DFT results

According to r2SCAN, PtGaTaO₆ [P4₂nm] has an average Pt Bader charge of 1.72 e, an average Ga Bader charge of 2.05 e, an average Ta Bader charge of 3.06 e and an average O Bader charge of -1.14 e.
At the r2SCAN level, Y₅AlGe₂ [I4/mcm] shows an average Y Bader charge of 1.40 e, an average Al Bader charge of -2.53 e and an average Ge Bader charge of -2.15 e.
According to r2SCAN, LaRh2PdB [P4/mmm] has an average La Bader charge of 1.53 e, an average Rh Bader charge of -0.51 e, an average Pd Bader charge of -0.41 e and an average B Bader charge of -0.10 e.
At the r2SCAN level, Mg₂Pd₆P [Immm] shows an average Mg Bader charge of 1.62 e, an average Pd Bader charge of -0.59 e and an average P Bader charge of 0.31 e.
According to r2SCAN+rVV10, C9H11N3O2S [P-1] has an average C Bader charge of 0.34 e, an average H Bader charge of 0.22 e, an average O Bader charge of -1.18 e, an average N Bader charge of -0.99 e and an average S Bader charge of -0.16 e.
According to r2SCAN, scandium monogermanide [Cmcm] has an average Sc Bader charge of 1.45 e and an average Ge Bader charge of -1.45 e.
At the r2SCAN level, Ca₃Ga₃Ge₂ [Cmcm] shows an average Ca Bader charge of 1.38 e, an average Ga Bader charge of -0.58 e and an average Ge Bader charge of -1.20 e.
At the r2SCAN+rVV10 level, Y8C3O [R-3m] shows an average Y Bader charge of 1.38 e, an average C Bader charge of -2.41 e and an average O Bader charge of -1.58 e.
According to r2SCAN+rVV10, Rb₃HgGe₂Br₉ [P-3m1] has an average Rb Bader charge of 0.89 e, an average Hg Bader charge of 0.72 e, an average Ge Bader charge of 1.01 e and an average Br Bader charge of -0.60 e.
At the r2SCAN level, MgZr₂ [Cmcm] shows an average Mg Bader charge of 1.20 e and an average Zr Bader charge of -0.60 e.
According to r2SCAN, MoNi₁₂Cu₃ [P4/mmm] has an average Mo Bader charge of 0.79 e, an average Ni Bader charge of -0.08 e and an average Cu Bader charge of 0.04 e.
At the r2SCAN level, Sr2IrZn6 [P-3m1] shows an average Sr Bader charge of 1.33 e, an average Ir Bader charge of -1.43 e and an average Zn Bader charge of -0.20 e.